Computed values

We ran HSE on the neutral Ta(Cr) defect in CrMoTa4 (P4/mmm) (24-atom cell) and found that its density of states N(E) averaged over approximately EF ± 0.4 eV is 0.841 states/eV per atom.